{"compound": "rutile SnO2", "space_group": "P42/mnm", "system": "N on O's site next to a vacancy of O, charge +2, spin 1/2, about C2v symmetry, nucleus: Sn with 4 O at 1.96 to 2.04 Å and 1 N at 2.07 Å, 2.07 Å from the atom with the most spin, mean of 2 alike", "method": "PBEsol on HSE06 geometries", "remark": "the isotropic part lacks core polarization", "isotropic component of the tin-119 hyperfine tensor [MHz]": 424, "¹¹⁹Sn dipolar hyperfine coupling T (A∥ = a_iso + 2T) [MHz]": 8.05}